First-principles data

DD-RSH-CAM predicts that Ge on the Sb site in orthorhombic ZnSb (Pbca, #61) has a (0/-1) level relative to the valence band maximum of 0.00 eV and a (0/-1) level's depth below the conduction band minimum of 0.58 eV.